Simulation summary

With r²SCAN, we obtain for a neutral Si vacancy defect (Vac_Si) in diopside (CaMgSi2O6) [C2/c, No. 15] (Si-rich growth conditions) an E_form of 12.0 eV.
Calculations on Li1 O8 Se2 Y1 [I-4, No. 82] with HSE06 yield a theoretical smallest direct gap of 5.75 eV.